First-principles data

Q: What does transition-state theory on r2SCAN+rVV10 give for one H atom on free-standing monolayer H-phase MoS₂ with a single S → O substitution in the upper S layer (remark: not checked against measurements; the atom probably desorbs more easily than it passes; rough, by a factor of ten or more; no tunnelling)?
A: The decadic log of the permeation rate constant (s⁻¹) from the landing site, approach from above, 25 °C is -10.8, the log10 of the prefactor for crossing the barrier through the sheet in s⁻¹ (from where it lands from above, 25 °C) is 15.4, the decadic log of the permeation rate constant (s⁻¹) from the landing site, approach from above, 400 °C is 2.6 and the log10 of the prefactor for crossing the barrier through the sheet in s⁻¹ (from where it lands from above, 400 °C) is 14.2.

Task: estimate the transition-state theory on HSE06-D3(BJ) on r2SCAN+rVV10 geometries result for one H2 molecule on free-standing graphene with a ten-atom hole (two fused rings) whose 8 rim atoms each carry one H (remark: not checked against measurements; rough, by a factor of ten or more; no tunnelling).
Answer: log10 of the through-sheet barrier-crossing rate (s⁻¹ per pore, from the gas phase at 1 bar, 25 °C) 5.6 and log10 of the through-sheet barrier-crossing rate (s⁻¹ per pore, from the gas phase at 1 bar, 400 °C) 6.9

Q: What does transition-state theory on rev-vdW-DF2 on r2SCAN+rVV10 geometries give for one Ne atom on free-standing pristine monolayer 1H-MoTe2 (remark: not checked against measurements; rough, by a factor of ten or more; no tunnelling)?
A: The log10 of the through-sheet barrier-crossing rate (s⁻¹ per pore, from the gas phase at 1 bar, 25 °C) is -86.0 and the log10 of the through-sheet barrier-crossing rate (s⁻¹ per pore, from the gas phase at 1 bar, 400 °C) is -34.7.

Task: estimate the transition-state theory on r2SCAN+rVV10 result for one F atom on free-standing graphene with a six-atom hole (one ring) whose 6 rim atoms are replaced by O (remark: not checked against measurements; an electronic state is unsure; rough, by a factor of ten or more; no tunnelling).
Answer: decadic logarithm of the rate coefficient in s⁻¹ for surmounting the through-sheet barrier from the landing site at 25 °C -16.5, log10 of the frequency factor in s⁻¹ for through-sheet crossing from the as-landed state at 25 °C 13.8, decadic logarithm of the rate coefficient in s⁻¹ for surmounting the through-sheet barrier from the landing site at 400 °C 0.2 and log10 of the frequency factor in s⁻¹ for through-sheet crossing from the as-landed state at 400 °C 13.6